Computed values

We ran hybrid DFT (HSE06) on Ca4Mg2As2BiSb [Cm] and found that its energy of mixing from Ca2MgAsSb and Ca2MgAsBi in the Cmc21 structure is 0.682 meV/atom.